Computed values

[HSE06 (partly with r2SCAN force constants) + T-matrix and Boltzmann transport] 4H-SiC in P63mc, Mo on Si's site, 4H polytype, quasi-cubic (k) Si site, neutral, 2 unpaired electrons, 1e20 defects/cm³ (remark: the same calculation in r2SCAN missed its lab check; leaves out scattering by the defect's spin or reorientation; from a small supercell, whose images affect the defect strongly): mean phonon-defect scattering rate (2 THz) = 1.1 ns⁻¹, mean phonon-defect scattering rate (3 THz) = 27 ns⁻¹, mean phonon-defect scattering rate (4 THz) = 220 ns⁻¹, mean phonon-defect scattering rate (6 THz) = 99 ns⁻¹, mean phonon-defect scattering rate (8 THz) = 72 ns⁻¹, mean phonon-defect scattering rate (12 THz) = 74 ns⁻¹